crystal, symmetry, functional, result
Ca2AlRuO6, P4/mmm, r2SCAN, Al 3p orbital occupancy per atom 0.7; DOS-weighted average of E − E_VBM over occupied Al 3p states -4.50 eV; Ru 4d orbital occupancy per atom 5.6; DOS-weighted average of E − E_VBM over occupied Ru 4d states -4.73 eV; O 2p orbital occupancy per atom 5.1; DOS-weighted average of E − E_VBM over occupied O 2p states -3.10 eV
Ba8As4OF2, I4/mmm, r2SCAN+rVV10, O 2p orbital occupancy per atom 5.3; DOS-weighted average of E − E_VBM over occupied O 2p states -2.82 eV; F 2p orbital occupancy per atom 5.6; DOS-weighted average of E − E_VBM over occupied F 2p states -6.73 eV
C10H12ClNO, P-1, r2SCAN+rVV10, N 2p orbital occupancy per atom 3.7; DOS-weighted average of E − E_VBM over occupied N 2p states -5.94 eV; Cl 3p orbital occupancy per atom 5.1; DOS-weighted average of E − E_VBM over occupied Cl 3p states -2.97 eV
V3Rh5Pd, P63/mcm, r2SCAN, V 3d orbital occupancy per atom 3.7; occupied V 3d band centre relative to E_F -2.54 eV; Rh 4d orbital occupancy per atom 8.3; occupied Rh 4d band centre relative to E_F -3.30 eV; Pd 4d orbital occupancy per atom 9.2; occupied Pd 4d band centre relative to E_F -3.67 eV
MgIr2In4, R-3m, r2SCAN, Ir 5d orbital occupancy per atom 8.3; occupied Ir 5d band centre relative to E_F -2.45 eV; In 5s orbital occupancy per atom 1.2; occupied In 5s band centre relative to E_F -5.80 eV; In 5p orbital occupancy per atom 2.0; occupied In 5p band centre relative to E_F -3.36 eV
BaCaAu2Ge2, P-3m1, r2SCAN, Ba 5p orbital occupancy per atom 6.0; occupied Ba 5p band centre relative to E_F -13.69 eV; Au 5d orbital occupancy per atom 9.7; occupied Au 5d band centre relative to E_F -4.76 eV; Ge 4s orbital occupancy per atom 1.7; occupied Ge 4s band centre relative to E_F -8.36 eV
Rb2CaNpO6, Fm-3m, r2SCAN, O 2p orbital occupancy per atom 4.7; occupied O 2p band centre relative to E_F -1.88 eV
La6Cu2Al, Immm, r2SCAN, La 5d orbital occupancy per atom 2.3; occupied La 5d band centre relative to E_F -1.31 eV; La 4f orbital occupancy per atom 0.1; occupied La 4f band centre relative to E_F -1.07 eV; Cu 3d orbital occupancy per atom 9.6; occupied Cu 3d band centre relative to E_F -3.34 eV
Cu2Te2Se5, C2/m, r2SCAN+rVV10, Cu 3d orbital occupancy per atom 9.7; occupied Cu 3d band centre relative to E_F -2.38 eV; Te 5s orbital occupancy per atom 1.9; occupied Te 5s band centre relative to E_F -12.46 eV; Te 5p orbital occupancy per atom 3.4; Se 4p orbital occupancy per atom 4.5
YbMgCd2, Fm-3m, r2SCAN, Yb 5d orbital occupancy per atom 3.1; occupied Yb 5d band centre relative to E_F -2.03 eV; Yb 4f orbital occupancy per atom 13.8; occupied Yb 4f band centre relative to E_F -0.29 eV; Cd 4d orbital occupancy per atom 9.9; occupied Cd 4d band centre relative to E_F -9.04 eV
La6Ag3Au, P21/m, r2SCAN, La 5d orbital occupancy per atom 2.3; occupied La 5d band centre relative to E_F -1.43 eV; La 4f orbital occupancy per atom 0.1; occupied La 4f band centre relative to E_F -1.46 eV; Ag 4d orbital occupancy per atom 9.7; occupied Ag 4d band centre relative to E_F -5.22 eV
Na5Cr3F14, P21/c, r2SCAN+U, Cr 3d orbital occupancy per atom 3.9; DOS-weighted average of E − E_VBM over occupied Cr 3d states -2.22 eV; F 2p orbital occupancy per atom 5.7; DOS-weighted average of E − E_VBM over occupied F 2p states -3.63 eV
Cs2Zn3O4, Ibam, r2SCAN, Cs 5p orbital occupancy per atom 5.9; DOS-weighted average of E − E_VBM over occupied Cs 5p states -7.91 eV; Zn 3d orbital occupancy per atom 9.9; DOS-weighted average of E − E_VBM over occupied Zn 3d states -4.73 eV; O 2p orbital occupancy per atom 5.4; DOS-weighted average of E − E_VBM over occupied O 2p states -1.96 eV
Ni6CuGa5, Cmmm, r2SCAN, Ni 3d orbital occupancy per atom 8.9; occupied Ni 3d band centre relative to E_F -2.10 eV; Cu 3d orbital occupancy per atom 9.7; occupied Cu 3d band centre relative to E_F -3.07 eV; Ga 4s orbital occupancy per atom 1.1; occupied Ga 4s band centre relative to E_F -7.77 eV
CaLa2Cu9, R-3m, r2SCAN, La 5d orbital occupancy per atom 2.7; occupied La 5d band centre relative to E_F -2.48 eV; La 4f orbital occupancy per atom 0.2; occupied La 4f band centre relative to E_F -1.95 eV; Cu 3d orbital occupancy per atom 9.7; occupied Cu 3d band centre relative to E_F -3.19 eV
Ag3ZrBr7, Cm, r2SCAN+rVV10, Ag 4d orbital occupancy per atom 9.9; DOS-weighted average of E − E_VBM over occupied Ag 4d states -2.38 eV; Zr 4d orbital occupancy per atom 2.5; Br 4p orbital occupancy per atom 5.4; DOS-weighted average of E − E_VBM over occupied Br 4p states -2.49 eV
MnB2O4, P21/c, r2SCAN+U, Mn 3d orbital occupancy per atom 5.2; DOS-weighted average of E − E_VBM over occupied Mn 3d states -2.21 eV; B 2p orbital occupancy per atom 1.1; DOS-weighted average of E − E_VBM over occupied B 2p states -6.79 eV; O 2p orbital occupancy per atom 5.0; DOS-weighted average of E − E_VBM over occupied O 2p states -4.25 eV
Gd6IrCl11, C2/m, r2SCAN+rVV10, Cl 3p orbital occupancy per atom 5.4; DOS-weighted average of E − E_VBM over occupied Cl 3p states -5.60 eV
Au2GeSb, Pmmn, r2SCAN, Au 5d orbital occupancy per atom 9.6; occupied Au 5d band centre relative to E_F -5.15 eV; Ge 4s orbital occupancy per atom 1.8; occupied Ge 4s band centre relative to E_F -8.25 eV; Ge 4p orbital occupancy per atom 2.7; occupied Ge 4p band centre relative to E_F -3.62 eV
Pt6AlSn, P4/mmm, r2SCAN, Pt 5d orbital occupancy per atom 9.0; occupied Pt 5d band centre relative to E_F -3.50 eV; Al 3p orbital occupancy per atom 2.1; occupied Al 3p band centre relative to E_F -5.10 eV; Sn 5s orbital occupancy per atom 1.5; occupied Sn 5s band centre relative to E_F -7.89 eV
LaCo4Ge6, I-42m, r2SCAN, Ge 4s orbital occupancy per atom 1.4; occupied Ge 4s band centre relative to E_F -9.09 eV; Ge 4p orbital occupancy per atom 2.7; occupied Ge 4p band centre relative to E_F -3.85 eV
Sc4GeC2, Cmcm, r2SCAN, Sc 3d orbital occupancy per atom 1.7; Ge 4s orbital occupancy per atom 1.5; occupied Ge 4s band centre relative to E_F -8.17 eV; Ge 4p orbital occupancy per atom 3.3; occupied Ge 4p band centre relative to E_F -1.90 eV; C 2p orbital occupancy per atom 3.5
BaPt4Sn12, Im-3, r2SCAN, Sn 5p orbital occupancy per atom 2.6; occupied Sn 5p band centre relative to E_F -2.81 eV
Ca3RuGa3, C2/m, r2SCAN, Ru 4d orbital occupancy per atom 7.7; occupied Ru 4d band centre relative to E_F -1.77 eV; Ga 4s orbital occupancy per atom 1.4; occupied Ga 4s band centre relative to E_F -6.17 eV; Ga 4p orbital occupancy per atom 2.7; occupied Ga 4p band centre relative to E_F -1.86 eV
V3Rh, Cmcm, r2SCAN, V 3d orbital occupancy per atom 3.9; occupied V 3d band centre relative to E_F -1.89 eV; Rh 4d orbital occupancy per atom 8.2; occupied Rh 4d band centre relative to E_F -3.98 eV
PrNi3In6, Pmmn, r2SCAN, Pr 5d orbital occupancy per atom 2.3; occupied Pr 5d band centre relative to E_F -2.23 eV; Ni 3d orbital occupancy per atom 8.9; occupied Ni 3d band centre relative to E_F -1.71 eV; In 5s orbital occupancy per atom 1.1; occupied In 5s band centre relative to E_F -5.75 eV
Tl9BiTe6, I4/m, r2SCAN+rVV10, Tl 6s orbital occupancy per atom 1.8; DOS-weighted average of E − E_VBM over occupied Tl 6s states -5.13 eV; Tl 6p orbital occupancy per atom 1.2; Bi 6s orbital occupancy per atom 2.0; DOS-weighted average of E − E_VBM over occupied Bi 6s states -10.86 eV; Bi 6p orbital occupancy per atom 2.5
ZrCu4Ge2, P42/mnm, r2SCAN, Zr 4d orbital occupancy per atom 3.2; occupied Zr 4d band centre relative to E_F -2.38 eV; Cu 3d orbital occupancy per atom 9.7; occupied Cu 3d band centre relative to E_F -3.57 eV; Ge 4s orbital occupancy per atom 1.4; occupied Ge 4s band centre relative to E_F -9.62 eV
Cs2PtHg, P-3m1, r2SCAN, Cs 5p orbital occupancy per atom 6.0; occupied Cs 5p band centre relative to E_F -10.43 eV; Pt 5d orbital occupancy per atom 9.5; occupied Pt 5d band centre relative to E_F -2.10 eV; Hg 5d orbital occupancy per atom 9.9; occupied Hg 5d band centre relative to E_F -7.60 eV
BaRh3In2, P6/mmm, r2SCAN, In 5p orbital occupancy per atom 2.1; occupied In 5p band centre relative to E_F -2.86 eV
C20H26N4O6, P-1, r2SCAN+rVV10, N 2p orbital occupancy per atom 3.8; DOS-weighted average of E − E_VBM over occupied N 2p states -6.16 eV
RhBi3, Im-3, r2SCAN+rVV10, Rh 4d orbital occupancy per atom 8.4; occupied Rh 4d band centre relative to E_F -2.51 eV; Bi 6s orbital occupancy per atom 1.8; occupied Bi 6s band centre relative to E_F -10.80 eV; Bi 6p orbital occupancy per atom 3.1; occupied Bi 6p band centre relative to E_F -2.66 eV